Compound  System  Functional  Remark  Result
pristine α-Al2O3(0001)  F atom (bonded to C; one of 7 alike) of intact adsorbed octafluorocyclobutane, surface coverage 0.73 nm⁻²  r2SCAN ΔSCF on r2SCAN+rVV10 geometries  not checked against measurements; less sure, as electrons probably drifted into a level that the hole pulls down  core-level F 1s binding-energy shift (relative to F bonded to C in gaseous C4F8) -0.05 eV; final-state (screening) part of the F 1s shift (relative to F bonded to C in gaseous C4F8) -0.69 eV
the gas-phase dissociative electron attachment e⁻ + PtF3 → PtF2 + F⁻  -  r2SCAN-D4//ωB97X-D3(BJ)  not checked against measurements  thermochemical threshold energy at 0 K -0.85 eV
gaseous GeMe2(OiPr)  name: isopropoxodimethylgermanium  ωB97M-V//ωB97X-D3(BJ)  not checked against measurements  adiabatic ionization energy 6.15 eV
gas-phase ion-pair formation e⁻ + InCl3(thf) → InCl2(thf)⁺ + Cl⁻ + e⁻  thf: tetrahydrofuran  ωB97M-V//ωB97X-D3(BJ)  not checked against measurements  thermochemical threshold energy at 0 K 7.15 eV